DFT results

1. orthorhombic AlNi3TlY in Imma: LDA (remark: doubtful: it includes the strain energy of another functional's geometry) energy of mixing ΔE_mix (reference states: YNi3Al2 and YNi3Tl2, both in space group Cmmm) 2.624 meV/atom